DFT results

Task: estimate the GGA-PBEsol result for SrCaAu4Al2 in C2/m, monoclinic.
Answer: V/N 22 Å^3/atom

Task: estimate the HSE result for SrY2F8 in P4/mmm, tetragonal.
Answer: a 5.393 Å and lattice parameter c 5.875 Å

Task: estimate the r²SCAN result for the Sn2BiSbSe5 (010) surface in Cm, monoclinic (8.8 Å film).
Answer: electron affinity 4.3 eV

Task: estimate the GGA-PBEsol result for the HfFeGe (100) surface in I4/mmm, tetragonal (7.5 Å film).
Answer: total magnetic moment per atom 0.3 μB/atom